DFT results

Hg$_{2}$At$_{3}$Br [Cm] was studied in r2SCAN+D3(BJ), where its avg. NN distance (At) equals 2.745 Å and its avg. NN distance (Br) equals 2.520 Å.